First-principles data

Q: What does TASK on r²SCAN geometries give for Pmc21 MgZnO2 doped with 1.3×10^21 cm^-3 Ta on Zn sites (6.25% substitution) (ordered alloy, periodic neutral dopants, undoped r2SCAN lattice, site symmetry m, no SOC) (remark: not checked against measurements; another form is close in energy, and other methods may prefer it; dopant states pin the Fermi level, so the carrier count is an estimate)?
A: The average position of the lowest Ta d state in the conduction band above E_VBM is 4.89 eV, the lower edge of the lowest Ta d band in the conduction band relative to the VBM is 4.79 eV, the top of the lowest resonant Ta d band in the CB, measured from the VBM is 4.92 eV, the percent occupancy of the lowest Ta d resonant level in the conduction band is 4 % and the fraction on Ta of the lowest Ta d level in the conduction band is 75 %.